| crystal | symmetry | functional | calculated energy band gap [eV] |
|---|---|---|---|
| Li4CoO4 | Cmcm | GGA-PBE | 0.63 |